Computed values

## O vacancy in the vicinity of the a-In3GaZn2O8/a-Al2O3 interface, z = 2.6 Å into a-In3GaZn2O8 (z = 0 at interface 1), bonding neighbors: 3 In, 1 Zn
HSE06 results
remark: one site in one model; the glass itself may hold the carrier; the defect moves or rebonds away from this site; a lower structure may be missing; this method missed its lab check
(+2/0) charge transition level above the a-In3GaZn2O8 VBM: 2.11 eV
thermodynamic transition level (+2/0), energy below the conduction band minimum of amorphous In3GaZn2O8: 0.16 eV
(+2/0) charge transition level above the a-Al2O3 VBM: 1.95 eV
thermodynamic transition level (+2/0), energy below the conduction band minimum of amorphous Al2O3: 3.49 eV

## O vacancy with 2 La substituting for 2 neighboring Hf near the a-HfO2/a-In3GaZn2O8 interface, 0.1 angstroms inside the HfO2 (amorphous) from interface 1
TASK results
remark: one site in one model; a metastable level in HSE06; the same calculation in HSE06 missed its lab check
(+2/+1) charge transition level above the a-In3GaZn2O8 VBM: 0.22 eV